Computed values

Task: estimate the CCSD(T)//ωB97X-D3(BJ) result for gaseous RuO4 (name: ruthenium tetroxide) (remark: not checked against measurements; this method's vertical and adiabatic electronic energies are in an impossible order, so at least one is poor).
Answer: adiabatic electron affinity 2.82 eV

Task: estimate the CCSD(T)//ωB97X-D3(BJ) result for gaseous Hf(O)H2 (name: dihydridooxohafnium).
Answer: adiabatic electron affinity 1.49 eV

Task: estimate the ωB97M-V//ωB97X-D3(BJ) result for gaseous YCl3(NCMe) (name: (acetonitrile)trichloroyttrium) (remark: not checked against measurements).
Answer: adiabatic electron affinity (the anion is rearranged) 1.45 eV and anion vertical detachment energy (the anion is rearranged) 3.47 eV

Task: estimate the B2GP-PLYP-D3(BJ)//ωB97X-D3(BJ) result for gaseous ZrCl4(NCMe) (name: (acetonitrile)tetrachlorozirconium) (remark: not checked against measurements; the ion may have a lower form).
Answer: adiabatic electron affinity (the anion is rearranged) 1.34 eV